With r²SCAN+rVV10, we obtain for TlAlSe2 (I4/mcm) a highest phonon frequency ω_max of 413 cm-1, a DOS-weighted average phonon frequency ωav of 153 cm-1, a TD derived from the average phonon frequency of 293 K, a max. phononic bandgap width of 78 cm-1, an E_ZPE of 28.4 meV atom⁻¹ and a mass-specific isochoric heat capacity at 298 K of 0.239 J g⁻¹ K⁻¹.

Calculations on Ca2Pd2Ag (Immm) with r²SCAN yield a highest phonon frequency ω_max of 226 cm-1, a DOS-weighted average phonon frequency ωav of 125 cm-1, a TD derived from the average phonon frequency of 239 K, a max. phononic bandgap width of 7 cm-1, an E_ZPE of 23.2 meV atom⁻¹ and a mass-specific isochoric heat capacity at 298 K of 0.301 J g⁻¹ K⁻¹.

With r²SCAN+rVV10, we obtain for NbS8P2 (Cmce) a highest phonon frequency ω_max of 639 cm-1, a DOS-weighted average phonon frequency ωav of 283 cm-1, a TD derived from the average phonon frequency of 543 K, a max. phononic bandgap width of 106 cm-1, an E_ZPE of 52.7 meV atom⁻¹ and a mass-specific isochoric heat capacity at 298 K of 0.555 J g⁻¹ K⁻¹.

With r²SCAN+U, we obtain for CrMnGeO6 (P42nm) a highest phonon frequency ω_max of 810 cm-1, a DOS-weighted average phonon frequency ωav of 437 cm-1, a TD derived from the average phonon frequency of 839 K, a max. phononic bandgap width of 14 cm-1, an E_ZPE of 81.3 meV atom⁻¹ and a mass-specific isochoric heat capacity at 298 K of 0.563 J g⁻¹ K⁻¹.

Calculations on YSb5O12 (R-3m) with r²SCAN yield a highest phonon frequency ω_max of 840 cm-1, a highest zone-center longitudinal optical phonon frequency of 828 cm-1, a DOS-weighted average phonon frequency ωav of 365 cm-1, a TD derived from the average phonon frequency of 701 K, a max. phononic bandgap width of 56 cm-1 and an E_ZPE of 68.0 meV atom⁻¹.

With r²SCAN+rVV10, we obtain for BaCa3Se4 (P63/mmc) a highest phonon frequency ω_max of 257 cm-1, a highest zone-center longitudinal optical phonon frequency of 257 cm-1, a DOS-weighted average phonon frequency ωav of 140 cm-1, a TD derived from the average phonon frequency of 268 K, a max. phononic bandgap width of 0 cm-1 and an E_ZPE of 26.0 meV atom⁻¹.

With r²SCAN, we obtain for Gd2S3-type scandium oxide a highest phonon frequency ω_max of 716 cm-1, a highest zone-center longitudinal optical phonon frequency of 716 cm-1, a DOS-weighted average phonon frequency ωav of 368 cm-1, a TD derived from the average phonon frequency of 705 K, a max. phononic bandgap width of 0 cm-1 and an E_ZPE of 68.4 meV atom⁻¹.

With r²SCAN, we obtain for Ru2Al3 (I4/mmm) a highest phonon frequency ω_max of 432 cm-1, a DOS-weighted average phonon frequency ωav of 261 cm-1, a TD derived from the average phonon frequency of 500 K, a max. phononic bandgap width of 23 cm-1, an E_ZPE of 48.5 meV atom⁻¹ and a mass-specific isochoric heat capacity at 298 K of 0.382 J g⁻¹ K⁻¹.

Calculations on yttrium carbonate (Y2(CO3)3) (I213) with r²SCAN yield a highest phonon frequency ω_max of 1610 cm-1, a highest zone-center longitudinal optical phonon frequency of 1592 cm-1, a DOS-weighted average phonon frequency ωav of 578 cm-1, a TD derived from the average phonon frequency of 1109 K, a max. phononic bandgap width of 339 cm-1 and an E_ZPE of 107.5 meV atom⁻¹.

With r²SCAN, we obtain for ullmannite-type NiSbSe a highest phonon frequency ω_max of 218 cm-1, a DOS-weighted average phonon frequency ωav of 154 cm-1, a TD derived from the average phonon frequency of 295 K, a max. phononic bandgap width of 0 cm-1, an E_ZPE of 28.6 meV atom⁻¹ and a mass-specific isochoric heat capacity at 298 K of 0.274 J g⁻¹ K⁻¹.

Calculations on Mg5CoO6 (C2/m) with r²SCAN+U yield a highest phonon frequency ω_max of 678 cm-1, a highest zone-center longitudinal optical phonon frequency of 677 cm-1, a DOS-weighted average phonon frequency ωav of 383 cm-1, a TD derived from the average phonon frequency of 735 K, a max. phononic bandgap width of 0 cm-1 and an E_ZPE of 71.3 meV atom⁻¹.

With r²SCAN, we obtain for SnZrBa2O6 (Fm-3m) a highest phonon frequency ω_max of 776 cm-1, a DOS-weighted average phonon frequency ωav of 295 cm-1, a TD derived from the average phonon frequency of 565 K, a max. phononic bandgap width of 109 cm-1, an E_ZPE of 54.8 meV atom⁻¹ and a mass-specific isochoric heat capacity at 298 K of 0.354 J g⁻¹ K⁻¹.

Calculations on Ca4Sb2Te (I-42d) with r²SCAN+rVV10 yield a highest phonon frequency ω_max of 225 cm-1, a DOS-weighted average phonon frequency ωav of 131 cm-1, a TD derived from the average phonon frequency of 252 K, a max. phononic bandgap width of 13 cm-1, an E_ZPE of 24.4 meV atom⁻¹ and a mass-specific isochoric heat capacity at 298 K of 0.316 J g⁻¹ K⁻¹.

With r²SCAN+rVV10, we obtain for PtTb7I12 (R-3) (remark: has imaginary modes; may be too low, without LO-TO splitting) a highest phonon frequency ω_max of 177 cm-1.

Calculations on LiNbO3-type ScFeO3 with r²SCAN+U yield a highest phonon frequency ω_max of 675 cm-1, a highest zone-center longitudinal optical phonon frequency of 659 cm-1, a DOS-weighted average phonon frequency ωav of 362 cm-1, a TD derived from the average phonon frequency of 695 K, a max. phononic bandgap width of 0 cm-1 and an E_ZPE of 67.4 meV atom⁻¹.

Calculations on RbS3 (P-1) with r²SCAN+rVV10 yield a highest phonon frequency ω_max of 584 cm-1, a highest zone-center longitudinal optical phonon frequency of 581 cm-1, a DOS-weighted average phonon frequency ωav of 185 cm-1, a TD derived from the average phonon frequency of 355 K, a max. phononic bandgap width of 224 cm-1 and an E_ZPE of 34.4 meV atom⁻¹.

Calculations on InCuSeS (Cc) with r²SCAN (remark: may be too low, without LO-TO splitting) yield a highest phonon frequency ω_max of 311 cm-1.

Calculations on Ti2Mg3O7 (Cmc21) with r²SCAN yield a highest phonon frequency ω_max of 797 cm-1, a highest zone-center longitudinal optical phonon frequency of 797 cm-1, a DOS-weighted average phonon frequency ωav of 385 cm-1, a TD derived from the average phonon frequency of 738 K, a max. phononic bandgap width of 0 cm-1 and an E_ZPE of 71.6 meV atom⁻¹.

Calculations on FeSr2O3 (Immm) with r²SCAN+U yield a highest phonon frequency ω_max of 644 cm-1, a highest zone-center longitudinal optical phonon frequency of 641 cm-1, a DOS-weighted average phonon frequency ωav of 256 cm-1, a TD derived from the average phonon frequency of 491 K, a max. phononic bandgap width of 0 cm-1 and an E_ZPE of 47.6 meV atom⁻¹.

Calculations on HfCa2O4 (Pbam) with r²SCAN yield a highest phonon frequency ω_max of 665 cm-1, a DOS-weighted average phonon frequency ωav of 327 cm-1, a TD derived from the average phonon frequency of 628 K, a max. phononic bandgap width of 0 cm-1, an E_ZPE of 60.9 meV atom⁻¹ and a mass-specific isochoric heat capacity at 298 K of 0.432 J g⁻¹ K⁻¹.

With r²SCAN+rVV10, we obtain for BiTe2 (C2/m) a highest phonon frequency ω_max of 176 cm-1, a DOS-weighted average phonon frequency ωav of 85 cm-1, a TD derived from the average phonon frequency of 163 K, a max. phononic bandgap width of 19 cm-1, an E_ZPE of 15.8 meV atom⁻¹ and a mass-specific isochoric heat capacity at 298 K of 0.158 J g⁻¹ K⁻¹.

With r²SCAN, we obtain for Na2K4TeO6 (P21/c) a highest phonon frequency ω_max of 629 cm-1, a highest zone-center longitudinal optical phonon frequency of 629 cm-1, a DOS-weighted average phonon frequency ωav of 274 cm-1, a TD derived from the average phonon frequency of 525 K, a max. phononic bandgap width of 12 cm-1 and an E_ZPE of 50.9 meV atom⁻¹.

With r²SCAN, we obtain for PdK3H5 (P4/mbm) a highest phonon frequency ω_max of 1918 cm-1, a DOS-weighted average phonon frequency ωav of 551 cm-1, a TD derived from the average phonon frequency of 1057 K, a max. phononic bandgap width of 750 cm-1, an E_ZPE of 102.5 meV atom⁻¹ and a mass-specific isochoric heat capacity at 298 K of 0.635 J g⁻¹ K⁻¹.

With r²SCAN+rVV10, we obtain for Ga2SrTe2Se2 (Cccm) a highest phonon frequency ω_max of 269 cm-1, a DOS-weighted average phonon frequency ωav of 130 cm-1, a TD derived from the average phonon frequency of 250 K, a max. phononic bandgap width of 14 cm-1, an E_ZPE of 24.3 meV atom⁻¹ and a mass-specific isochoric heat capacity at 298 K of 0.262 J g⁻¹ K⁻¹.